DFT results

When hcp Ag (+1.5% equibiaxial strain in (0001), other strain components zero) is calculated with EAM (force field), the energy relative to the unstrained cell is 5.502 meV/atom and the mean in-plane stress, positive in tension is 3.279 GPa.

When Y$_{2}$Sc$_{2}$InN$_{5}$ in I4mm, #107 (biaxially strained by +2% in the (001) plane) is calculated with DFT (PBEsol), the energy relative to the unstrained cell is 10.28 meV/atom and the mean in-plane stress, positive in tension is 6.314 GPa.

When Mg$_{2}$ZnO$_{3}$ in P-3m1, #164 (+1.5% equibiaxial strain in (0001), other strain components zero) is calculated with PET-OMat-S (machine-learned potential), the energy relative to the unstrained cell is 5.070 meV/atom and the mean in-plane stress, positive in tension is 5.362 GPa.

We ran PET-MAD-S 1.6 (machine-learned potential) on TiO$_{2}$ in P3$_{2}$21, #154 (+0.8% [1-100] uniaxial strain) and found that its energy relative to the unstrained cell is 0.164 meV/atom and its uniaxial stress, positive in tension is 0.339 GPa.

We ran PET-MAD-S 1.6 (machine-learned potential) on In$_{2}$Si$_{2}$O$_{7}$ in C2/m, #12 (biaxially strained by -1% in the (001) plane) and found that its energy relative to the unstrained cell is 1.629 meV/atom and its mean in-plane stress, positive in tension is -2.184 GPa.

When Mg$_{2}$Cd$_{2}$S$_{3}$Se in Cmmm, #65 (+2% equibiaxial strain in (010), other strain components zero) is calculated with PET-OMAD-S (machine-learned potential), the energy relative to the unstrained cell is 7.951 meV/atom and the mean in-plane stress, positive in tension is 3.119 GPa.

When HfWO$_{5}$ in Pm, #6 (+2.25% [100] uniaxial strain) is calculated with PET-OMAD-S (machine-learned potential), the energy relative to the unstrained cell is 3.324 meV/atom and the uniaxial stress, positive in tension is 3.166 GPa.

When AgNi in P4/mmm, #123 (-1.2% [001] uniaxial strain) is calculated with EAM (force field), the energy relative to the unstrained cell is 0.302 meV/atom and the uniaxial stress, positive in tension is -0.540 GPa.

We ran rev-vdW-DF2 on W$_{2}$NCl$_{8}$ in P-1, #2 (biaxially strained by +1% in the (001) plane) and found that its energy relative to the unstrained cell is 0.027 meV/atom and its mean in-plane stress, positive in tension is 0.209 GPa.

We ran CHGNet 0.3.0 (machine-learned potential) on Zn2ScAl3O8 in R-3m (+1.6% biaxial strain in the (0001) plane) and found that its energy relative to the unstrained cell is 4.126 meV/atom and its mean in-plane stress, positive in tension is 4.036 GPa.

When ordered FeSe$_{0.5}$Te$_{0.5}$ in Pmmn, #59 (-0.8% [001] uniaxial strain) is calculated with SevenNet-0 (machine-learned potential) (remark: doubtful: it relaxed to a cell whose proportions differ from the given one's by over 8%), the energy relative to the unstrained cell is 0.114 meV/atom and the uniaxial stress, positive in tension is -0.266 GPa.

When Au$_{2}$CuSn$_{3}$ in C2/m, #12 (-3.6% equibiaxial strain in (100), other strain components zero) is calculated with PET-MAD-S 1.6 (machine-learned potential), the energy relative to the unstrained cell is 34.74 meV/atom and the mean in-plane stress, positive in tension is -7.954 GPa.